Simulation summary

[r2SCAN] purple plague (AuAl2) (space group No. 225), fluorine trapped by the aluminum vacancy, F in 1-fold Al coordination: shortest F-Al distance = 1.76 Å, distance of F from the nearest ideal Al site (a vacated one) = 1.24 Å
[r2SCAN] interstitial fluorine at the Σ3 (112)[1-10] symmetric tilt grain boundary in RuAl with the CsCl structure, 2.29 solute atoms/nm²: shortest F-Al distance = 1.77 Å, Bader charge of the F solute = -0.99 e, expansion normal to the boundary, relative to the clean one = 0.15 Å
[r2SCAN] rhodium aluminide (RhAl) (space group No. 221), fluorine interstitial defect, most favorable position, F 2-fold coordinated by Al: shortest F-Al distance = 1.77 Å, distance of F from the nearest ideal Al site = 1.49 Å
[r2SCAN] interface between Al- and Al2-terminated θ-CuAl2(110) slabs with 11.5 interfacial F atoms per nm², bottom-up layer sequence, 0° between close-packed rows (remark: an idealized interface; a lower structure may exist): shortest F-Al distance = 1.78 Å, shortest F-Cu distance = 3.07 Å